First-principles data

| Compound | Symmetry | System | Method | Remark | Result |
|---|---|---|---|---|---|
| cubic La2O3 | Ia-3 | interstitial Au | DD-RSH-CAM | the guest may have taken a host atom's site; this charge state isn't settled | closest gold–oxygen distance, charge state -1 2.48 angstrom |
| MgAl₂O₄ spinel | - | Au substituting for Al (AuAl) | r2SCAN | this charge state isn't settled | closest gold–oxygen distance, charge state +1 2.02 angstrom; distance of the Au atom from the lattice site, charge +1 0.02 angstrom; closest gold–oxygen distance, charge state -2 2.11 angstrom; distance of the Au atom from the lattice site, charge -2 0.77 angstrom; closest gold–oxygen distance, charge state -4 2.53 angstrom; distance of the Au atom from the lattice site, charge -4 0.72 angstrom |
| cubic perovskite SrTiO₃ | - | Au at an interstitial site (Auᵢ) | HSE06 | this charge state isn't settled | closest gold–oxygen distance, charge state +3 1.97 angstrom; closest gold–oxygen distance, charge state +1 2.01 angstrom |